Simulation summary

Compound, Symmetry, System, Functional, Remark, Net spin on all the Si atoms [electrons], Net spin on all the Ti atoms [electrons]
diamond cubic Si, Fd-3m, "interstitial Ti, charge 0, spin 1, about C3v symmetry", DD-PBE0 on HSE06 geometries, the ground state is unsure, 1.01, 0.99